* Sn4SiGe3 (P3m1, #156): r2SCAN meta-GGA electronic density of states near the Fermi level (within about 0.4 eV) 0.038 states/eV per atom, mixing energy relative to SnGe and SnSi in the P63/mmc structure 3.085 meV per atom
* Hf2NbGe (P4/mmm, #123), neutral Hf-on-Ge antisite defect, 32 atoms per supercell, pure elements as reference: r2SCAN meta-GGA formation energy 2.2 eV
* (010)-oriented copper germanium sulfide surface (Fdd2, #43), 16.7 Å slab: HSE06 hybrid DFT electron affinity 4.3 eV
* YScPd (P-62m, #189): GGA-PBEsol volume per atom 22 Å3/atom